Compound	Case	Theory	Remark	Thermochemical threshold at 0 K [eV]
gas-phase dissociative ionization e⁻ + RhMeF2 → RhMeF + F⁺ + 2 e⁻	-	CCSD(T)//ωB97X-D3(BJ)	not checked against measurements	21.45
the gas-phase ion-pair formation e⁻ + InF2(NH2) → InF2⁻ + NH2⁺ + e⁻	-	ωB97M-V//ωB97X-D3(BJ)	not checked against measurements	10.85
gas-phase dissociative ionization e⁻ + AlMe2(SMe) → AlMe2⁺ + SMe + 2 e⁻	-	PBE0-D3(BJ)//ωB97X-D3(BJ)	not checked against measurements	10.00
ionizing collision of an electron with a free ZrCl4(OH2) molecule producing ZrCl3(OH2) + Cl⁺ + 2e	-	PBE0-D3(BJ)//ωB97X-D3(BJ)	not checked against measurements	17.69
the gas-phase ion-pair formation e⁻ + GeBrI → GeI⁺ + Br⁻ + e⁻	-	B2GP-PLYP-D3(BJ)//ωB97X-D3(BJ)	not checked against measurements	7.27
gas-phase electron-impact dissociative ionization e + SnOBr → SnBr⁺ + O + 2e	-	PBE0-D3(BJ)//ωB97X-D3(BJ)	not checked against measurements	10.45
gas-phase dissociative attachment (e + Mo(CO)2 → CO + Mo(CO)⁻)	-	ωB97M-V//ωB97X-D3(BJ)	not checked against measurements; a ground state's spin is unsure; spin-contaminated	0.72
gas-phase ion-pair formation e⁻ + ZrCpMe → ZrCp⁺ + CH3⁻ + e⁻	-	r²SCAN-D4//ωB97X-D3(BJ)	not checked against measurements	8.46
gas-phase dissociative ionization e⁻ + InMe2(NHtBu) → InMe2⁺ + NHtBu + 2 e⁻	-	PBE0-D3(BJ)//ωB97X-D3(BJ)	not checked against measurements	8.67
gas-phase DEA reaction WF4 + e⁻ → WF3 + F⁻	-	PBE0-D3(BJ)//ωB97X-D3(BJ)	not checked against measurements; a ground state's spin is unsure	1.98
gas-phase dissociative ionization e⁻ + SiF4(PMe3) → SiF3(PMe3) + F⁺ + 2 e⁻	-	B2GP-PLYP-D3(BJ)//ωB97X-D3(BJ)	not checked against measurements	23.89
gas-phase dissociative ionization e⁻ + AlCl(OSiMe3) → AlCl + OSiMe3⁺ (rearranged) + 2 e⁻	-	PBE0-D3(BJ)//ωB97X-D3(BJ)	not checked against measurements	9.69
gas-phase dissociative electron attachment e⁻ + MgCpH → MgCp⁻ + H	-	ωB97M-V//ωB97X-D3(BJ)	not checked against measurements	2.10
gas-phase DEA reaction CCl2I2 + e⁻ → CClI2 + Cl⁻	-	CCSD(T)//ωB97X-D3(BJ)	not checked against measurements	-0.71
gas-phase dissociative electron attachment e⁻ + SnH3(OSiMe3) → SnH2(OSiMe3) + H⁻	-	PBE0-D3(BJ)//ωB97X-D3(BJ)	not checked against measurements	2.44
reaction Se(OH)(g) + e⁻ → Se⁺(g) + OH⁻(g) + e⁻	-	ωB97M-V//ωB97X-D3(BJ)	not checked against measurements	10.82
gas-phase DEA reaction CHF=CF + e⁻ → C2F2 + H⁻	parent molecule: 1,2-difluorovinyl radical	CCSD(T)//ωB97X-D3(BJ)	not checked against measurements	1.97
gas-phase dissociative ionization e⁻ + MgH(NHMe) → Mg(NHMe) + H⁺ + 2 e⁻	-	r²SCAN-D4//ωB97X-D3(BJ)	not checked against measurements	16.44
gas-phase dissociative electron attachment e⁻ + Ni(CO)3(SMe2) → Ni(CO)3⁻ + Me2S	-	PBE0-D3(BJ)//ωB97X-D3(BJ)	not checked against measurements	-0.36
gas-phase dissociative electron attachment e⁻ + SiH2(NCMe) → SiH2⁻ + MeCN	NCMe: acetonitrile	CCSD(T)//ωB97X-D3(BJ)	not checked against measurements	-0.25
gas-phase ion-pair formation e⁻ + C2HF3 → CHF=CF⁺ + F⁻ + e⁻	parent molecule: trifluoroethylene	r²SCAN-D4//ωB97X-D3(BJ)	not checked against measurements; a ground state's spin is unsure	11.94
the gas-phase ion-pair formation e⁻ + WHCl3 → WCl3⁺ + H⁻ + e⁻	-	B2GP-PLYP-D3(BJ)//ωB97X-D3(BJ)	not checked against measurements; a ground state's spin is unsure	10.43
the gas-phase dissociative electron attachment e⁻ + Al(O)H → AlO + H⁻	-	PBE0-D3(BJ)//ωB97X-D3(BJ)	not checked against measurements	2.33
the gas-phase dissociative ionization e⁻ + ZnMe(NHMe) → ZnMe⁺ + NHMe + 2 e⁻	-	ωB97M-V//ωB97X-D3(BJ)	not checked against measurements	10.50